DFT results

- α-cristobalite SiO₂(101) slab bearing 4.9 single silanols (≡Si-OH) per square nanometer of surface, band of the O-H stretch of hydrogen-bonded OH bonded to Si (one mode per cell) at the reacting site before the step Y-O-H* + HfCl4 → Y-O-HfCl3* + HCl (earlier: YCp3 binds at O-H and loses Cp as CpH, then H2O replaces the grafted group's Cp with OH, releasing CpH (twice)), in-plane cell area of 1.6 nm²: r2SCAN+rVV10 (remark: one OH had gained or lost an atom beforehand, which the equation doesn't show) bond length averaged over the stretching bonds 0.968 Å, H···O H-bond distance 2.10 Å